Q: What does PBE+D3(BJ) give for rhombohedral Sb₂Se₂Te [No. 166] (remark: doubtful: the gap is so narrow that the bands may be crossed or inverted)?
A: The calculated direct band gap is 0.139 eV.